formula  space group  case  theory  remark  result
β-Ga2O3  No. 12  gallium vacancy next to a fluorine atom occupying an oxygen lattice site, mean bond lengths 1.84 Å to the 4 O neighbours of the Ga site and 1.91 Å to the 3 Ga neighbours of the O site, net magnetization 1 μB at charge -1 and 0 μB at charge -2, metastable configuration of charge -2  HISS  such barriers missed their lab check, and real ones can be far lower  electron capture barrier Eb (classical, CCD, initial charge state q = -1) 0.21 eV; Marcus electron-capture barrier, q = -1 0.20 eV
A-type La2O3  -  titanium atom occupying a lanthanum lattice site, M_tot = 1 μ_B at q = +2, M_tot = 0 μ_B at q = +1  HSE06  the host also self-traps holes; from an extrapolated curve; such barriers missed their lab check, and real ones can be far lower  Eb,p (classical, CC diagram, q = +1 before capture) 0.05 eV; Marcus barrier for hole capture in charge state +1 0.06 eV
AlN  -  chromium atom occupying an aluminum lattice site, M_tot = 4 μ_B at q = -1, M_tot = 5 μ_B at q = -2  r2SCAN  such barriers missed their lab check, and real ones can be far lower  electron capture barrier Eb (classical, CCD, initial charge state q = -1) 0.02 eV; Marcus electron-capture barrier, q = -1 0.02 eV
GaAs  -  interstitial hydrogen next to an arsenic vacancy, M_tot = 1 μ_B at q = -1, M_tot = 0 μ_B at q = -2  HSE06  one charge is never the lowest (negative U); the same atoms are lower as another defect; one vibration describes it poorly; such barriers missed their lab check, and real ones can be far lower  electron capture barrier Eb (classical, CCD, initial charge state q = -1) 0.13 eV; Marcus electron-capture barrier, q = -1 0.03 eV; Marcus barrier for hole capture in charge state -2 0.11 eV
4H-SiC  No. 186  carbon self-interstitial next to a scandium atom occupying a silicon lattice site, Si(k) site, total magnetization 0 μ_B (q = -1) and 1 μ_B (q = -2)  DD-r2SCAN  such barriers missed their lab check, and real ones can be far lower  electron capture barrier Eb (classical, CCD, initial charge state q = -1) 0.02 eV; Marcus electron-capture barrier, q = -1 0.02 eV
θ-Al2O3  C2/m  N on O's site, on the O site with 3 Al neighbours at a mean 1.83 Å, net spin 1 μB at charge +2 and 0 μB at charge +1, in a metastable form at charge +1  r2SCAN  such barriers missed their lab check, and real ones can be far lower  electron capture barrier Eb (classical, CCD, initial charge state q = +2) 2.12 eV
cubic BAs  F-43m  vacancy of As, net spin 0 μB at charge +1 and 1 μB at charge 0  r2SCAN  the same atoms are lower as another defect; such barriers missed their lab check, and real ones can be far lower  Eb,p (classical, CC diagram, q = 0 before capture) 0.74 eV; Marcus barrier for hole capture in charge state 0 0.83 eV
BN  F-43m  C on B's site, net spin 1 μB at charge 0 and 0 μB at charge -1  HISS  one charge is never the lowest (negative U); from an extrapolated curve; such barriers missed their lab check, and real ones can be far lower  Eb,p (classical, CC diagram, q = -1 before capture) 1.17 eV
GaN  -  magnesium atom occupying a gallium lattice site next to a lithium atom occupying a gallium lattice site, M_tot = 1 μ_B at q = 0, M_tot = 2 μ_B at q = -1, metastable state at q = 0  DD-r2SCAN  may be a broken-symmetry spin state; the carrier changes its orbital on the way; from an extrapolated curve; such barriers missed their lab check, and real ones can be far lower  Eb,p (classical, CC diagram, q = -1 before capture) 0.00 eV; Marcus barrier for hole capture in charge state -1 0.00 eV
MgO  -  rhodium atom occupying a magnesium lattice site, M_tot = 0 μ_B at q = +1, M_tot = 1 μ_B at q = 0  HISS  from an extrapolated curve; such barriers missed their lab check, and real ones can be far lower  electron capture barrier Eb (classical, CCD, initial charge state q = +1) 0.45 eV
alpha-quartz SiO2  P3221  Al on Si's site next to C on Si's site, net spin 2 μB at charge +1 and 1 μB at charge 0  HSE06  from an extrapolated curve; such barriers missed their lab check, and real ones can be far lower  Eb,p (classical, CC diagram, q = 0 before capture) 0.05 eV; Marcus barrier for hole capture in charge state 0 0.09 eV
anatase TiO2  -  chromium atom occupying a titanium lattice site, M_tot = 2 μ_B at q = 0, M_tot = 3 μ_B at q = -1  HISS  the carrier changes its orbital on the way; such barriers missed their lab check, and real ones can be far lower  electron capture barrier Eb (classical, CCD, initial charge state q = 0) 0.27 eV; Marcus electron-capture barrier, q = 0 0.34 eV
cubic diamond (C)  -  zirconium at a substitutional site, M_tot = 0 μ_B at q = 0, M_tot = 1 μ_B at q = -1  DD-r2SCAN  such barriers missed their lab check, and real ones can be far lower  electron capture barrier Eb (classical, CCD, initial charge state q = 0) 0.00 eV
rutile GeO2  P42/mnm  Cd on Ge's site, net spin 1 μB at charge -1 and 0 μB at charge -2  DD-r2SCAN  from an extrapolated curve; such barriers missed their lab check, and real ones can be far lower  Eb,p (classical, CC diagram, q = -2 before capture) 0.49 eV
beta-Si3N4  P63/m  Al on Si's site next to Si on N's site, on the N site with 3 Si neighbours at a mean 1.73 Å, net spin 1 μB at charge +1 and 0 μB at charge 0  r2SCAN  one charge is never the lowest (negative U); the pair isn't bound at some charges; from an extrapolated curve; such barriers missed their lab check, and real ones can be far lower  electron capture barrier Eb (classical, CCD, initial charge state q = +1) 1.80 eV
baddeleyite-type HfO2  -  interstitial hydrogen next to a silicon atom occupying a hafnium lattice site, M_tot = 0 μ_B at q = +1, M_tot = 1 μ_B at q = 0  r2SCAN  one charge is never the lowest (negative U); one vibration describes it poorly; the host also self-traps holes; such barriers missed their lab check, and real ones can be far lower  Eb,p (classical, CC diagram, q = 0 before capture) 0.33 eV
CdTe  -  tellurium vacancy, M_tot = 1 μ_B at q = +1, M_tot = 0 μ_B at q = 0  DD-r2SCAN  one charge is never the lowest (negative U); one vibration describes it poorly; such barriers missed their lab check, and real ones can be far lower  electron capture barrier Eb (classical, CCD, initial charge state q = +1) 0.03 eV; Marcus electron-capture barrier, q = +1 0.00 eV; Marcus barrier for hole capture in charge state 0 0.01 eV
ZnO  -  arsenic atom occupying a zinc lattice site, M_tot = 1 μ_B at q = +2, M_tot = 0 μ_B at q = +1  HISS  one charge is never the lowest (negative U); one vibration describes it poorly; such barriers missed their lab check, and real ones can be far lower  electron capture barrier Eb (classical, CCD, initial charge state q = +2) 0.02 eV; Marcus electron-capture barrier, q = +2 0.01 eV; Marcus barrier for hole capture in charge state +1 0.00 eV
Ge  -  nitrogen at a substitutional site next to boron at a substitutional site, M_tot = 2 μ_B at q = -2, M_tot = 1 μ_B at q = -3  DD-r2SCAN  one charge is never the lowest (negative U); the spin is unsure; it has rearranged away from the named sites; the pair isn't bound at some charges; the carrier changes its orbital on the way; such barriers missed their lab check, and real ones can be far lower  electron capture barrier Eb (classical, CCD, initial charge state q = -2) 0.00 eV; Marcus electron-capture barrier, q = -2 0.00 eV; Marcus barrier for hole capture in charge state -3 0.42 eV
Si  -  interstitial oxygen next to interstitial fluorine, M_tot = 0 μ_B at q = +1, M_tot = 1 μ_B at q = 0  HISS  one charge is never the lowest (negative U); such barriers missed their lab check, and real ones can be far lower  Eb,p (classical, CC diagram, q = 0 before capture) 0.84 eV
baddeleyite (ZrO2)  -  nickel atom occupying a zirconium lattice site, M_tot = 2 μ_B at q = -2, M_tot = 1 μ_B at q = -3  r2SCAN  the carrier changes its orbital on the way; one vibration describes it poorly; one charge would lose its carrier to a band; from an extrapolated curve; such barriers missed their lab check, and real ones can be far lower  electron capture barrier Eb (classical, CCD, initial charge state q = -2) 0.57 eV; Marcus electron-capture barrier, q = -2 0.40 eV
rutile SnO2  -  gallium atom occupying a tin lattice site, M_tot = 1 μ_B at q = 0, M_tot = 0 μ_B at q = -1  DD-r2SCAN  the carrier changes its orbital on the way; such barriers missed their lab check, and real ones can be far lower  electron capture barrier Eb (classical, CCD, initial charge state q = 0) 0.30 eV; Marcus electron-capture barrier, q = 0 0.39 eV; Marcus barrier for hole capture in charge state -1 0.00 eV
ordered Hf0.5Zr0.5O2  No. 7  interstitial hydrogen next to a magnesium atom occupying a hafnium lattice site, M_tot = 1 μ_B at q = 0, M_tot = 0 μ_B at q = -1, metastable state at q = 0  HISS  one charge is never the lowest (negative U); the carrier changes its orbital on the way; such barriers missed their lab check, and real ones can be far lower  electron capture barrier Eb (classical, CCD, initial charge state q = 0) 1.91 eV; Marcus electron-capture barrier, q = 0 2.24 eV
ZnGaInO4  No. 10  zinc on the gallium site next to a magnesium atom occupying a zinc lattice site, cation-ordered structure, total magnetic moment 1 μB for q = 0 and 0 μB for q = -1  r2SCAN  such barriers missed their lab check, and real ones can be far lower  electron capture barrier Eb (classical, CCD, initial charge state q = 0) 0.65 eV